formula & space group & theory & calculated band gap [eV] \\
\hline
Cu2PbSeTe2 & Cmc21 & PBEsol & 0.00 \\